DFT results

r2SCAN+rVV10 predicts that Ba3AlP3 in Cmce (calculated at 600 K) has a phonon thermal conductivity along the a axis of 0.81 W m-1 K-1, a b-axis lattice thermal conductivity of 0.83 W m-1 K-1 and a κ_L,c of 0.89 W m-1 K-1. r2SCAN meta-GGA predicts that Ca6HfO8 in Fm-3m (at 600 K) has a lattice thermal conductivity κ_L of 3.7 W m-1 K-1, an isotopically pure lattice thermal conductivity of 3.7 W m-1 K-1, a lattice thermal conductivity of a polycrystal with 100 nm grains of 2.8 W m-1 K-1, a lattice component of thermal diffusivity of 1.4 mm²/s, an isochoric volumetric heat capacity of 2.73 MJ/(m³ K) and a heat-capacity-weighted mean anharmonic linewidth relative to frequency (%) of 4.3. r2SCAN meta-GGA gives Ca2HfSnN4 in P2/m (calculated at 600 K) a lattice thermal conductivity κ_L of 4.1 W m-1 K-1, an isotopically pure lattice thermal conductivity of 4.1 W m-1 K-1, a lattice thermal conductivity of a polycrystal with 100 nm grains of 3.2 W m-1 K-1, a lattice component of thermal diffusivity of 1.4 mm²/s, an isochoric volumetric heat capacity of 2.98 MJ/(m³ K) and a heat-capacity-weighted mean anharmonic linewidth relative to frequency (%) of 5.6. r2SCAN meta-GGA gives AuCrS2 in R-3m (calculated at 600 K) a phonon thermal conductivity along the a axis of 8.7 W m-1 K-1, a b-axis lattice thermal conductivity of 8.7 W m-1 K-1 and a κ_L,c of 12 W m-1 K-1. r2SCAN meta-GGA gives ScSnF7 in P21/c (at 300 K) a phonon thermal conductivity along the a axis of 1.8 W m-1 K-1, a b-axis lattice thermal conductivity of 2.1 W m-1 K-1 and a κ_L,c of 2.0 W m-1 K-1. r2SCAN meta-GGA predicts that LaRh2O6 in P-31m (calculated at 600 K) has a lattice thermal conductivity κ_L of 3.0 W m-1 K-1, an isotopically pure lattice thermal conductivity of 3.0 W m-1 K-1, a lattice thermal conductivity of a polycrystal with 100 nm grains of 2.7 W m-1 K-1, a lattice component of thermal diffusivity of 1.0 mm²/s, an isochoric volumetric heat capacity of 2.90 MJ/(m³ K) and a heat-capacity-weighted mean anharmonic linewidth relative to frequency (%) of 3.2. r2SCAN meta-GGA gives Bi2CuPtO6 in P21/c (calculated at 300 K) a phonon thermal conductivity along the a axis of 7.4 W m-1 K-1, a b-axis lattice thermal conductivity of 5.5 W m-1 K-1 and a κ_L,c of 4.9 W m-1 K-1. r2SCAN+rVV10 predicts that YbBr2 in Pbca (calculated at 300 K) has a lattice thermal conductivity κ_L of 0.92 W m-1 K-1, an isotopically pure lattice thermal conductivity of 0.93 W m-1 K-1, a lattice thermal conductivity of a polycrystal with 100 nm grains of 0.77 W m-1 K-1, a lattice component of thermal diffusivity of 0.65 mm²/s, an isochoric volumetric heat capacity of 1.42 MJ/(m³ K) and a heat-capacity-weighted mean anharmonic linewidth relative to frequency (%) of 3.4. r2SCAN meta-GGA gives wurtzite BeTe (calculated at 600 K) a phonon thermal conductivity along the a axis of 29 W m-1 K-1, a b-axis lattice thermal conductivity of 29 W m-1 K-1 and a κ_L,c of 28 W m-1 K-1. r2SCAN+rVV10 gives hexagonal antiperovskite Ba3SbN in P63/mmc (at 300 K) a phonon thermal conductivity along the a axis of 0.86 W m-1 K-1, a b-axis lattice thermal conductivity of 0.86 W m-1 K-1 and a κ_L,c of 2.7 W m-1 K-1. r2SCAN+U gives SrCaVF6 in P-31c (calculated at 300 K) a lattice thermal conductivity κ_L of 2.8 W m-1 K-1, an isotopically pure lattice thermal conductivity of 2.8 W m-1 K-1, a lattice thermal conductivity of a polycrystal with 100 nm grains of 2.2 W m-1 K-1, a lattice component of thermal diffusivity of 1.2 mm²/s, an isochoric volumetric heat capacity of 2.29 MJ/(m³ K) and a heat-capacity-weighted mean anharmonic linewidth relative to frequency (%) of 3.2. r2SCAN meta-GGA gives AgGeSbO5 in C2/c (calculated at 600 K) a lattice thermal conductivity κ_L of 1.6 W m-1 K-1, an isotopically pure lattice thermal conductivity of 1.6 W m-1 K-1, a lattice thermal conductivity of a polycrystal with 100 nm grains of 1.5 W m-1 K-1, a lattice component of thermal diffusivity of 0.54 mm²/s, an isochoric volumetric heat capacity of 2.99 MJ/(m³ K) and a heat-capacity-weighted mean anharmonic linewidth relative to frequency (%) of 6.5. r2SCAN meta-GGA predicts that Cs2Li3GaO4 in Ibam (at 300 K) has a phonon thermal conductivity along the a axis of 4.6 W m-1 K-1, a b-axis lattice thermal conductivity of 4.0 W m-1 K-1 and a κ_L,c of 0.85 W m-1 K-1. r2SCAN meta-GGA predicts that CuHg2AlS4 in I-4 (calculated at 300 K) has a phonon thermal conductivity along the a axis of 0.97 W m-1 K-1, a b-axis lattice thermal conductivity of 0.97 W m-1 K-1 and a κ_L,c of 0.86 W m-1 K-1. r2SCAN+rVV10 gives Cs2MnSe2 in Ibam (at 300 K) a phonon thermal conductivity along the a axis of 0.65 W m-1 K-1, a b-axis lattice thermal conductivity of 0.37 W m-1 K-1 and a κ_L,c of 1.4 W m-1 K-1. r2SCAN meta-GGA gives MgNb2O6 in P21/c (calculated at 300 K) a lattice thermal conductivity κ_L of 4.9 W m-1 K-1, an isotopically pure lattice thermal conductivity of 4.9 W m-1 K-1, a lattice thermal conductivity of a polycrystal with 100 nm grains of 3.7 W m-1 K-1, a lattice component of thermal diffusivity of 1.9 mm²/s, an isochoric volumetric heat capacity of 2.56 MJ/(m³ K) and a heat-capacity-weighted mean anharmonic linewidth relative to frequency (%) of 2.6. r2SCAN meta-GGA gives SrPd3O6 in Cmmm (at 600 K) a lattice thermal conductivity κ_L of 16 W m-1 K-1, an isotopically pure lattice thermal conductivity of 16 W m-1 K-1, a lattice thermal conductivity of a polycrystal with 100 nm grains of 9.3 W m-1 K-1, a lattice component of thermal diffusivity of 4.9 mm²/s, an isochoric volumetric heat capacity of 3.17 MJ/(m³ K) and a heat-capacity-weighted mean anharmonic linewidth relative to frequency (%) of 1.3. r2SCAN+U predicts that calcite-type VBO3 in R-3c (at 600 K) has a lattice thermal conductivity κ_L of 14 W m-1 K-1, an isotopically pure lattice thermal conductivity of 15 W m-1 K-1, a lattice thermal conductivity of a polycrystal with 100 nm grains of 11 W m-1 K-1, a lattice component of thermal diffusivity of 3.7 mm²/s, an isochoric volumetric heat capacity of 3.87 MJ/(m³ K) and a heat-capacity-weighted mean anharmonic linewidth relative to frequency (%) of 1.4. r2SCAN meta-GGA gives Ga4As3P in P-43m (calculated at 300 K) a lattice thermal conductivity κ_L of 38 W m-1 K-1, an isotopically pure lattice thermal conductivity of 39 W m-1 K-1, a lattice thermal conductivity of a polycrystal with 100 nm grains of 13 W m-1 K-1, a lattice component of thermal diffusivity of 22 mm²/s, an isochoric volumetric heat capacity of 1.72 MJ/(m³ K) and a heat-capacity-weighted mean anharmonic linewidth relative to frequency (%) of 0.57. r2SCAN meta-GGA predicts that SrGe(PO4)2 in C2/c (calculated at 300 K) has a lattice thermal conductivity κ_L of 3.4 W m-1 K-1, an isotopically pure lattice thermal conductivity of 3.4 W m-1 K-1, a lattice thermal conductivity of a polycrystal with 100 nm grains of 2.6 W m-1 K-1, a lattice component of thermal diffusivity of 1.5 mm²/s, an isochoric volumetric heat capacity of 2.19 MJ/(m³ K) and a heat-capacity-weighted mean anharmonic linewidth relative to frequency (%) of 2.0. r2SCAN meta-GGA gives Sr3GdRhO6 in R-3c (calculated at 300 K) a lattice thermal conductivity κ_L of 4.9 W m-1 K-1, an isotopically pure lattice thermal conductivity of 5.0 W m-1 K-1, a lattice thermal conductivity of a polycrystal with 100 nm grains of 3.6 W m-1 K-1, a lattice component of thermal diffusivity of 2.0 mm²/s, an isochoric volumetric heat capacity of 2.42 MJ/(m³ K) and a heat-capacity-weighted mean anharmonic linewidth relative to frequency (%) of 1.8. r2SCAN meta-GGA predicts that YSb5O12 in R-3m (at 300 K) has a phonon thermal conductivity along the a axis of 1.4 W m-1 K-1, a b-axis lattice thermal conductivity of 1.4 W m-1 K-1 and a κ_L,c of 0.99 W m-1 K-1. r2SCAN meta-GGA gives Sr3(BO3)As in P63/mmc (at 600 K) a phonon thermal conductivity along the a axis of 1.6 W m-1 K-1, a b-axis lattice thermal conductivity of 1.6 W m-1 K-1 and a κ_L,c of 1.3 W m-1 K-1. r2SCAN meta-GGA predicts that epsilon-In2S3 (calculated at 600 K) has a phonon thermal conductivity along the a axis of 1.8 W m-1 K-1, a b-axis lattice thermal conductivity of 1.8 W m-1 K-1 and a κ_L,c of 2.2 W m-1 K-1. r2SCAN+rVV10 gives brannerite-type MgV2O6 (calculated at 300 K) a phonon thermal conductivity along the a axis of 7.5 W m-1 K-1, a b-axis lattice thermal conductivity of 12 W m-1 K-1 and a κ_L,c of 4.4 W m-1 K-1. r2SCAN meta-GGA predicts that Ca2LaNbO6 in R3 (calculated at 300 K) has a lattice thermal conductivity κ_L of 3.3 W m-1 K-1, an isotopically pure lattice thermal conductivity of 3.3 W m-1 K-1, a lattice thermal conductivity of a polycrystal with 100 nm grains of 2.2 W m-1 K-1, a lattice component of thermal diffusivity of 1.4 mm²/s, an isochoric volumetric heat capacity of 2.33 MJ/(m³ K) and a heat-capacity-weighted mean anharmonic linewidth relative to frequency (%) of 2.9. r2SCAN meta-GGA predicts that Rh2UO6 in P42/mnm (calculated at 300 K) has a phonon thermal conductivity along the a axis of 21 W m-1 K-1, a b-axis lattice thermal conductivity of 21 W m-1 K-1 and a κ_L,c of 24 W m-1 K-1. r2SCAN meta-GGA gives M-type LuTaO4 (calculated at 600 K) a lattice thermal conductivity κ_L of 3.1 W m-1 K-1, an isotopically pure lattice thermal conductivity of 3.1 W m-1 K-1, a lattice thermal conductivity of a polycrystal with 100 nm grains of 2.7 W m-1 K-1, a lattice component of thermal diffusivity of 0.97 mm²/s, an isochoric volumetric heat capacity of 3.23 MJ/(m³ K) and a heat-capacity-weighted mean anharmonic linewidth relative to frequency (%) of 4.9. r2SCAN+rVV10 predicts that LaGaSe2 in Cm (calculated at 300 K) has a phonon thermal conductivity along the a axis of 2.2 W m-1 K-1, a b-axis lattice thermal conductivity of 2.6 W m-1 K-1 and a κ_L,c of 2.5 W m-1 K-1. r2SCAN meta-GGA gives Ca4SbAsO in I4mm (calculated at 600 K) a phonon thermal conductivity along the a axis of 1.9 W m-1 K-1, a b-axis lattice thermal conductivity of 1.9 W m-1 K-1 and a κ_L,c of 1.4 W m-1 K-1. r2SCAN meta-GGA gives AgCrTiS4 in I212121 (calculated at 300 K) a phonon thermal conductivity along the a axis of 2.7 W m-1 K-1, a b-axis lattice thermal conductivity of 2.3 W m-1 K-1 and a κ_L,c of 1.9 W m-1 K-1. r2SCAN meta-GGA gives Tm(SO4)(OH) in P21/c (calculated at 300 K) a lattice thermal conductivity κ_L of 1.8 W m-1 K-1, an isotopically pure lattice thermal conductivity of 1.9 W m-1 K-1, a lattice thermal conductivity of a polycrystal with 100 nm grains of 1.5 W m-1 K-1, a lattice component of thermal diffusivity of 0.76 mm²/s, an isochoric volumetric heat capacity of 2.42 MJ/(m³ K) and a heat-capacity-weighted mean anharmonic linewidth relative to frequency (%) of 2.5.